Calculated properties

intermetallic Y$_3$PtIn$_5$ (space group P31m), Zn substitutional on In (9-fold site), site fraction 1/15 | PBEsol | density of states within about 0.4 eV of the Fermi energy 0.351 states/eV per atom
Si$_5$C$_7$ (space group Pmm2), neutral Si vacancy (site 2 of 5), 48 atoms/cell | PBEsol | density of states within about 0.4 eV of the Fermi energy 0.040 states/eV per atom